| Crystal | Symmetry | Theory | Mean atomic volume at T = 300 K from a machine-learned force field with lattice vibrations [Å^3/atom] |
|---|---|---|---|
| InNi4Pr | F-43m, #216 | a learned potential, at 300 K with vibrations, on a structure that the potential relaxed and DFT didn't | 15.04 |